Computed values

We ran r2SCAN+rVV10 on the neutral sulfur vacancy in Sc2SnS (#166) (in the sulfur-rich limit) and found that its energy of formation is 5.0 eV.
When the neutral yttrium vacancy in pyrochlore Y2Mn2O7 (in the yttrium-rich limit) is calculated with r2SCAN, the energy of formation is 13.2 eV.
We ran r2SCAN on the neutral nickel vacancy in Ni2Pt7 (#162) (in the nickel-rich limit) and found that its energy of formation is 1.0 eV.
When the neutral selenium vacancy in Hg2SnSe4 (#82) (in the selenium-rich limit) is calculated with r2SCAN+rVV10, the energy of formation is 1.5 eV.
We ran HSE06 on the neutral oxygen vacancy in α-gallia (in the oxygen-rich limit) and found that its energy of formation is 5.0 eV.
When the neutral nitrogen vacancy in Hf2InN (#194) (in the nitrogen-rich limit) is calculated with LDA, the energy of formation is 5.1 eV.
When the neutral nitrogen vacancy in Zr3SbN (#63) (in the nitrogen-rich limit) is calculated with r2SCAN, the energy of formation is 3.9 eV.
We ran r2SCAN on the neutral oxygen vacancy in NdNiO3 (#62) (in the oxygen-rich limit) and found that its energy of formation is 2.6 eV.